Calculated properties

We ran DFT (LDA) on CdZn2Te3 (space group Cc) ((001) in-plane biaxial strain of +1.5%) and found that its energy relative to the unstrained structure is 3.833 meV atom⁻¹ and its average in-plane stress (σ_xx + σ_yy)/2 (tensile > 0) is 1.369 GPa.
We ran SevenNet-0 (machine-learned potential) on BaRuIrGe2 (space group I-4m2) and found that its ΔH_f is -0.6 eV atom⁻¹.
We ran PET-MAD-S 1.6 (machine-learned potential) on CuAl5 (space group I4/mcm) and found that its Voigt–Reuss–Hill shear modulus is 38.62 GPa, its aggregate Young's modulus Y (VRH) is 101.7 GPa, its elastic stiffness coefficient c11 is 147.0 GPa, its elastic stiffness coefficient c12 is 51.64 GPa, its elastic stiffness coefficient c13 is 67.68 GPa and its elastic stiffness coefficient c33 is 169.3 GPa.
We ran DFT-PBEsol on BeHgS2 (space group Cm) (under biaxial strain of +1.5% in the (001) plane, other dimensions fixed) and found that its energy relative to the unstrained structure is 4.092 meV atom⁻¹ and its average in-plane stress (σ_xx + σ_yy)/2 (tensile > 0) is 2.249 GPa.
We ran DFT (r2SCAN) on YTlSTe (space group R3m) (remark: without LO-TO splitting) and found that its highest optical phonon frequency at Γ is 219 cm⁻¹.
When Ba2ZnNAs (space group P21/m) is calculated with DFT-PBEsol, the calculated band gap E_g is 0.6 eV.
We ran WC on V2WSi6 (space group C222) and found that its near-Fermi-level density of states (DOS, window half-width ≈ 0.2 eV) is 0.480 states/eV per atom.
When Cs3Rb3H3Br2Cl (space group Cm) is calculated with DFT (r2SCAN), the V/N is 37 Å³ per atom.
We ran SCAN+rVV10 on Ge3C (space group R3m) and found that its calculated band gap E_g is 0.0 eV.
We ran hybrid DFT (HSE06) on Zr2C (space group P-3m1) (remark: doubtful) and found that its ⟨v_F⟩ is 4.303 10⁵ m/s.
We ran MACE-MPA-0 (machine-learned potential) on ZrTaNb2 (space group Fm-3m) and found that its lowest zone-center optical phonon frequency (negative if imaginary) is 64.40 cm⁻¹.
We ran HSEsol on α-Bi2O3 and found that its calculated band gap E_g is 3.1 eV. Experiment gives it a band gap of 2.8 eV (approximate).
When Rb6Te2SeS (space group P3) is calculated with PET-MAD-S 1.6 (machine-learned potential), the ΔH_f is -1.2 eV atom⁻¹.
We ran PET-MAD-S 1.6 (machine-learned potential) on Ga3Al2P2N3 (space group R3m) and found that its elastic stiffness coefficient c44 is 64.92 GPa, its ν (Hill average) is 0.265, its calculated Vickers hardness (empirical relation) is 10.64 GPa, its longitudinal acoustic velocity (polycrystalline average) is 7.198 km/s, its speed of sound (shear waves, polycrystal) is 4.070 km/s and its θ_D from elastic constants is 554.8 K.
We ran DFT (r2SCAN) on Cd2MnI6 (space group P-31m) (constrained to the Ca2MnI6 lattice) and found that its largest single-site spin moment (m_max) is 4.494 μB.
We ran PBEsol+DMFT on TaRuCu4 (space group F-43m) and found that its calculated band gap E_g is 0.0 eV.